First-principles data

[B3LYP-D4/C-PCM] the second transition state in the aqueous cleavage of the W-O bond of WO2(OH)-OWO2OH (a cluster model of WO3) by F⁻, 6 further explicit waters, etchant at 1 mol/L, a path on which the metal first binds the new group; at this point: W-O breaks: W–O_LG distance (LG: leaving group) = 3.073 Å, magnitude of the unstable-mode frequency = 72 cm⁻¹
[r2SCAN on HSE06 geometries] α-quartz SiO2 in P3221, As on Si's site next to S on O's site, charge 0, spin 1/2, about C1 symmetry, nucleus: O with 1 Si at 1.62 Å and 1 As at 1.75 Å, 3.03 Å from the atom with the most spin: ¹⁷O NQCC = -7.59 MHz, site spin magnetisation (Voronoi-cell integration) = 0.010 electrons
[r2SCAN+rVV10] bare Si(100), with buckled dimers (p(2×2)), band of the Si-Cl stretch of Cl bonded to Si (one mode per cell) at the reacting site before the step HfCl3* → HfCl2* + Cl* (earlier: HfCl4 dissociates at its bond to Cl), 1.2 nm² cell (remark: not checked against measurements): IR band intensity per simulation cell (electric field along the surface normal) = 17 km/mol
[harmonic transition-state theory on optB88-vdW//rev-vdW-DF2] the reaction CoCp(CO)2* → CoCp(CO)* + CO* on Si-terminated CoSi2(111) precovered with 6.1 Co per nm², 1.49 nm² cell (remark: the same calculation in rev-vdW-DF2 missed its lab check on clean surfaces' barriers; an adsorbed state may be short-lived; it may split as it lands; may be too fast, as any rise to the separated fragments isn't counted): log10(kf/s⁻¹) at 200 °C = 11.1, log10(kf/s⁻¹) at 300 °C = 11.5, log10(kf/s⁻¹) at 400 °C = 11.7
[r2SCAN+rVV10] silicon adatom on aluminum (110): d(ad–Al), shortest, most stable site = 2.57 Å, vertical distance above the outermost atom of the clean surface, at the minimum-energy site = 1.16 Å, atoms-in-molecules (AIM) charge at the lowest-energy site = -2.01 e, adatom spin moment magnitude (Hirshfeld) at the preferred adsorption site = 0.00 Bohr magnetons
[r2SCAN-D4//ωB97X-D3(BJ)] gaseous Cu(CO), name: carbonylcopper (remark: not checked against measurements; this method's vertical and adiabatic electronic energies are in an impossible order, so at least one is poor): electron affinity (vertical) = 0.78 eV
[transition-state theory with Eckart tunneling on ωB97M-V//ωB97X-D3(BJ)] gas-phase protolysis WH2Cp2 + CH3SH → WH(CH3S)Cp2 + H2 (remark: this method missed its lab check on rates): decadic logarithm of the reaction rate constant in cm³ per molecule per second at 100 °C in the high-pressure limit = -43.3, decadic logarithm of the reaction rate constant in cm³ per molecule per second at 200 °C in the high-pressure limit = -37.1, decadic logarithm of the reaction rate constant in cm³ per molecule per second at 300 °C in the high-pressure limit = -33.0, decadic logarithm of the reaction rate constant in cm³ per molecule per second at 400 °C in the high-pressure limit = -30.1
[r2SCAN+rVV10] SiH3[N(CH3)2] adsorbed on clean TiC(100), molecularly adsorbed at 0.82 per nm² (remark: this method missed its lab check; at best metastable, as a reacted form is lower in r2SCAN+rVV10): E_ads (negative for stable adsorption) = -1.72 eV
[PBEsol on rescaled r2SCAN geometries] Ni3Si in Pm-3m, P trapped at a vacancy of Ni (remark: not checked against measurements; the small cell strains the interstitial, raising its energy): log₁₀(N_vac/N_host) for a trapped P fraction of 0.5 at T = 100 °C = -58.6, log₁₀(N_vac/N_host) for a trapped P fraction of 0.5 at T = 400 °C = -32.7, log₁₀(N_vac/N_host) for a trapped P fraction of 0.5 at T = 800 °C = -20.7
[r2SCAN-D4//ωB97X-D3(BJ)] the gas-phase ligand exchange MoO2I2 + BCl3 → MoO2ClI + BCl2I (remark: not checked against measurements; a lower saddle may exist): enthalpy change at 298 K from the separated reactants to the singlet activated complex of step 1 of 2 = 43.8 kJ mol⁻¹
[rev-vdW-DF2] elementary step Ru(acac)3* → Ru(acac)2* + acac* on Ru(0001) with 3.1 C2H5 nm⁻² preadsorbed, 1.59 nm² cell, acac: acetylacetonate (remark: this method missed its lab check on clean surfaces' barriers; a lower path may have been missed; only an estimate, as no saddle converged): intrinsic activation energy of the surface step, from the adsorbed reactant = 1.42 eV
[ωB97M-V/SMD//B3LYP-D4] H2PO4⁻-induced splitting of Al(OH)2(H2O)-NHAl(OH)2(H2O) (AlN model cluster) at its Al–N bond under aqueous conditions, with 3 extra explicit water molecules and 1 M etchant, route where the new group first attaches to the metal (remark: this method missed its lab check; includes the metal's uptake of water; the metal may hold too few waters; forms with a further bridge, which can be much lower, were left out): ΔE_elec of TS1 (Al-O formation) vs. separated reactants = -85.3 kJ mol⁻¹, electronic energy of the post-reactive complex measured from the reactants at infinite separation = -166.2 kJ mol⁻¹
[ωB97M-V/SMD//B3LYP-D4] first transition state in the aqueous oxidation of the Si-H bond of Si(OH)-H on an edge of a ten-atom cage cut from silicon and capped with H, as on a (100) face (a cluster model of silicon) by ClO⁻, 3 further explicit waters, etchant at 1 mol/L, multistep oxidation; at this point: Si-O forms: Si(central)–H(leaving) Wiberg index = 0.90, IAO partial charge of the central Si = 0.78 e, IAO charge on the leaving H = -0.16 e, Si-O Wiberg bond order (forming bond) = 0.32
[harmonic transition-state theory on rev-vdW-DF2] *AlH2 + *NiCl2 → *AlH2Cl + *NiCl on Al-terminated Ni2Al3(10-11) (remark: this method missed its lab check on barriers): log₁₀(k1/s⁻¹), forward step, per site with θ = 1 for each adsorbed reactant, T = 200 °C = 5.0, log₁₀(k1/s⁻¹), forward step, per site with θ = 1 for each adsorbed reactant, T = 300 °C = 6.4, log₁₀(k1/s⁻¹), forward step, per site with θ = 1 for each adsorbed reactant, T = 400 °C = 7.4, log10 of the site-normalized backward rate constant in s⁻¹ at unit coverages, 300 °C = 5.3
[r2SCAN + one-dimensional multiphonon theory with HSE06 coupling] β-Si3N4 in P63/m, Hf on Si's site next to interstitial O, net spin 0 μB at charge 0 and 1 μB at charge -1 (remark: a lower electronic state was found; one charge is never the lowest (negative U); the carrier changes its orbital on the way; one vibration describes it poorly; from an extrapolated curve; other routes probably dominate; such values missed their lab check badly, and real capture can be far faster): σn (direct multiphonon, 300 K, q = 0) = 3.5e-17 cm²
[transition-state theory on HSE06-D3(BJ)//r2SCAN+rVV10] HfF4(100) facet, ligand transfer F* + TiCl4 → Cl* + TiFCl3, which hands Cl to a top Hf atom (originally bonded to 6 F; already with 1 Cl in place of as many F), surface unit cell of 1.52 nm² (remark: r2SCAN+rVV10 missed its lab check on barriers; a lower path may exist; the barrier may be largely the molecule's release from another site; the products lie above the transition state): log10 of the reaction rate per free site (s⁻¹) from the gas at 1 Torr and 150 °C = -3.1, log10 of the reaction rate per free site (s⁻¹) from the gas at 1 Torr and 250 °C = -2.4, log10 of the reaction rate per free site (s⁻¹) from the gas at 1 Torr and 350 °C = -1.9, log10 of the surface reaction rate constant in s⁻¹ at 150 °C, from the adsorbed state = 0.7, log10 of the surface reaction rate constant in s⁻¹ at 250 °C, from the adsorbed state = 3.1, log10 of the surface reaction rate constant in s⁻¹ at 350 °C, from the adsorbed state = 4.7